First-principles data

[HSE06 at r2SCAN's lattice] cubic GaAs, (Vac_As–N_As) defect complex, charge +3, Cs symmetry, local vibrational mode: the 3rd highest of 3: harmonic wavenumber (64-site cell, one k-point) = 403 cm-1